Computed values

Formula & Symmetry & System & Theory & Remark & Result \\
\hline
Al2Au2Sn & P3m1 & on the lattice of Ga2Au2Sn & LDA & - & density of electronic states g(E) within roughly 0.2 eV on either side of the Fermi level 0.421 states/eV per atom \\
InSnSb & I4mm, no. 107 & same cell size and shape as InSnBi & PBEsol & - & density of electronic states g(E) within roughly 0.2 eV on either side of the Fermi level 0.545 states/eV per atom; elastic constant C$_{11}$ 8.95 GPa; elastic constant C$_{12}$ 45.37 GPa; elastic constant C$_{13}$ 33.11 GPa; elastic constant C$_{33}$ 24.03 GPa; elastic constant C$_{44}$ 19.54 GPa \\
CaPdP & P6$_{3}$/mmc, no. 194 & +2% biaxial strain parallel to (10$\bar{1}$0), zero out-of-plane strain & r²SCAN & - & density of electronic states g(E) within roughly 0.2 eV on either side of the Fermi level 0.573 states/eV per atom; E$_{strained}$ − E$_{unstrained}$ 8.836 meV/atom; mean in-plane stress σ$_{∥}$ (positive = tensile) 3.487 GPa \\
NbCr$_{3}$Al$_{2}$C$_{2}$ & P3m1, no. 156 & -3% biaxial strain parallel to (0001), zero out-of-plane strain & PBEsol & doubtful: the average over energy may be far from the value at the Fermi level itself, and can even change the other way & density of electronic states g(E) within roughly 0.2 eV on either side of the Fermi level 0.642 states/eV per atom \\